The (100) surface of La4GeSb (P21/m) (12.2 Å film) was studied in r2SCAN, where its work function equals 2.36 eV.